Calculated properties

| crystal | system | theory | remark | initial-state oxygen 1s core-electron binding energy minus its mean value in the film without defects [eV] | O 1s BE shift (initial state only, same atom, defective minus pristine) [eV] |
|---|---|---|---|---|---|
| a-InGaZnO4 at a low density of 5.53 g/cm³ | O atom (bonded to 1 In, 1 Ga and 1 Zn; 2.66 Å from the defect) at an O vacancy holding one H (charge -1; as H on metal; the missing O was bonded to 2 In, 1 Ga and 1 Zn; nearest metals Zn at 1.9 Å, Ga at 2.0 Å, In at 2.6 Å, In at 2.8 Å and Ga at 3.2 Å) | r2SCAN | not checked against measurements; a learned potential made the glass; metals trap two of the electrons, and in HSE06 such forms are almost never as stable as charge +1; without the cell's charged background, about 0.2 eV higher per unit of positive charge; with the core hole its sign may differ | 0.07 | 0.22 |